Calculations on InGaPAs (R3m) (-0.75% uniaxial strain along [11-20]) with HSE06@PBE yield a computed smallest direct gap of 0.762 eV.